Simulation summary

We ran r2SCAN+rVV10 on the reaction O-H* + SiH2I2 → O-SiHI2* + H2 (first ligand exchange) on low-cristobalite SiO2(101) carrying 4.9 single (Q³) SiOH groups per 100 Å² (1.63 nm² supercell) and found that its zero-point energy correction to the activation barrier from the adsorbed state is -0.08 eV, its ZPE contribution to the barrier height measured from the separated reactants is -0.07 eV, its zero-point correction to the adsorption energy of the unreacted molecule is 0.01 eV and its vibrational zero-point energy of the separated products relative to the separated reactants is -0.19 eV.